Ce3Pt3Sb4 (I-43d), temperature: 600, carriers: electrons, doping: 19 / r2SCAN / μ_e (AMSET, 600 K, second-best axis): 0.0 cm²/(V s) / POP share of the total electron scattering rate at 600 K (pure crystal): 74 % / polar optical phonon scattering rate of electrons in the pure crystal at 600 K: 44.6 per ps / electron mobility at n = 10¹⁹ cm⁻³ and 600 K (AMSET): 0.0 cm²/(V s) / electrical conductivity σ calculated with AMSET for 10¹⁹ cm⁻³ electron doping at 600 K: 272 S/cm / electron DP constant: 1.4 eV
Al2SiTe (I-42d) / Boltzmann equation in r²SCAN+rVV10 / ratio of coherence conductivity κ_c to total lattice thermal conductivity κ_L at 300 K (BTE with the r2SCAN functional): 0.68 % / κ_L,max/κ_L,min at 300 K (r2SCAN, BTE): 1.11 / r2SCAN BTE phonon thermal conductivity κ_ph in the direction of poorest heat conduction at 300 K: 14.95 W/(m·K) / mean phonon Γ/ω at 300 K (r2SCAN BTE): 0.68 % / lattice thermal conductivity (κ_xx + κ_yy + κ_zz)/3 at 300 K (r2SCAN, BTE): 16.06 W/(m·K)
Bi2TiO5 (Cmc2_1) / PBE0 (remark: without LO-TO splitting) / highest Γ-point phonon frequency: 907 cm⁻¹
Pd6AlSe2 (I-4m2) / r2SCAN / bulk modulus B: 121 GPa
BaTi2Nb2O6 (I4/mmm) / r2SCAN / shear modulus: 106 GPa / Young's modulus of elasticity: 266 GPa
Sr3Ga2O6 (I4/mmm), (001) surface / r2SCAN / ionization potential (IP): 4.26 eV
changchengite (BiIrS), temperature: 300, grain: 20 / r²SCAN+rVV10 / c-axis κ_lat at 300 K from first-principles Boltzmann transport (r²SCAN): 18.75 W/(m·K)
VTe2 (P-3m1) / r²SCAN+rVV10 / total magnetic moment per atom: 0.00 μB/atom
Hf2Al4C5 (R-3m) / r2SCAN / root-mean-square band velocity at E_F: 3.83 10⁵ m/s / plasma frequency for light polarized along a: 2.76 eV / b-axis plasma frequency: 2.76 eV / unscreened plasma frequency along c: 1.05 eV
MgVO3 (Cmcm), temperature: 300 / HSE06 / HSE06-BTE ratio of four-phonon to total scattering for heat-conducting modes at T = 300 K: 19.8 % / Λ_50 at 300 K (phonon BTE, HSE06): 80.3 nm
ZrZn2Ge2 (Cmcm) / r2SCAN / average interband ε_2 from 800 to 2500 nm: 41.7 / spectrally averaged (700–1350 nm) volume-normalised absorption of a small nanosphere in water: 3.3 μm² per μm³ / spectrally averaged (400–700 nm) volume-normalised absorption of a small nanosphere in water: 9.7 μm² per μm³
chalcopyrite MgSnAs2 (I-42d) / PBEsol-1/2 / difference between the minimum direct gap and the fundamental gap in PBEsol-1/2: 0.00 eV
Ti2WIn (Fm-3m) / r2SCAN / V/N: 17.1 Å^3/atom
Ga3O3(PO4) (R3m) / HSE06 / calculated smallest direct band-gap energy E_g,dir: 5.51 eV
ScZr3N (Pm-3m) / PBEsol / formation energy from the elements: -0.79 eV/atom
Ni4FeS4 (I-42m) / r2SCAN / formation energy from the elements: -0.41 eV/atom
Cu2CoSiO5 (C2/m) / r²SCAN+U / formation energy from the elements: -1.66 eV/atom
Fe6ZnInN2 (R-3m) / r2SCAN / maximum magnetic moment on an individual atom: 2.38 μB / volume magnetization μ_0M: 0.03 T / magnitude of the spin polarisation of the Fermi-level density of states: 19 % / ferromagnetic stabilization energy relative to the lowest competing magnetic order: -5 meV per magnetic atom
yttrium monoaluminate perovskite / HSE06 / calculated electronic band gap: 7.37 eV
Li2Ti4O9 (C2/m) / r²SCANh / electronic dielectric constant: 3.89 / lowest zone-center optical phonon frequency: 86 cm⁻¹ / ω_max(Γ) with LO–TO splitting: 998 cm⁻¹
NaZn2GaTe4 (I-42m), temperature: 300, bands: hse06, carriers: holes, doping: 19 / strained cells' stresses (r²SCAN) / longitudinal elastic modulus (AMSET input): 54 GPa
MgBeS2 (I-42d) / HSE06 / total magnetic moment per atom: 0.00 μB/atom
Ba4Nb2O9 (P-62m) / PBEsol / formation energy from the elements: -2.94 eV/atom
ReOsC (P6_3mc) / rev-vdW-DF2 / calculated electronic band gap: 0.00 eV
SrZn2P2 (P-3m1) / ensemble Monte Carlo (on r²SCAN's valleys corrected by HSE06) / electron v_avg from x = 0 to 50 nm under an applied field of 100 kV/cm: 1.14 10⁷ cm/s / drift velocity of electrons in an electric field of 100 kV/cm: 1.13 10⁷ cm/s
CaGa2Te4 (I422), (100) surface / r²SCAN+rVV10 / surface formation energy: 0.31 J/m2
Sr3Al2Sn2 (Immm) / r²SCAN+rVV10 / formation energy from the elements: -0.63 eV/atom
Sc3Ni8Au (R3m) / r2SCAN (remark: the magnetic order is undecided) / total magnetic moment per atom: 0.06 μB/atom
HoMn2 (P6_3/mmc) / r2SCAN / bulk modulus B: 57 GPa
K4ThO4 (C2/m) / r2SCAN / total magnetic moment per atom: 0.00 μB/atom
HfMoN (P4/nmm) / Eliashberg theory (on r²SCAN's linear response, with PBEsol's spin-orbit correction) / product λ⟨ω²⟩ of EPC constant and mean square phonon frequency in r2SCAN, with any SOC correction: 459 meV² / ω_log (r2SCAN, with any SOC correction): 25.9 meV
KBi5S8 (Cm) / DD-r²SCANH with spin-orbit coupling / calculated electronic band gap: 1.18 eV